compound, system, method, remark, result
a-Si3N4 with 4.3 NH2/nm² and 4.3 NH/nm², "reaction Co(CO)3(NO) → Co(CO)2(NO)* + CO, 1.16 nm² cell, gas at 10 Pa", transition-state theory on rev-vdW-DF2//r²SCAN+rVV10, this method missed its lab check on sticking probabilities; its edge-sharing tetrahedra may be unusually reactive; one patch of a glass that a learned potential made; the slab has a lower form, log10 of the reverse rate constant in s⁻¹ (250 °C) 7.3; log10 of the reaction probability per collision (250 °C) -10.8
amorphous HfO2 with 6.7 OH per nm², "reaction O-H* + HfCp(OMe)3 → O-Hf(C5H5)(OMe)2* + MeOH (HfCp(OMe)3 = (cyclopentadienyl)trimethoxohafnium), 1.19 nm² cell, gas at 10 Pa", transition-state theory on ωB97M-V//r²SCAN+rVV10, r2SCAN+rVV10 missed its lab check on sticking probabilities; includes a surface proton's move; one patch of a glass that a learned potential made, log10 of the reverse rate constant in s⁻¹ (250 °C) 12.9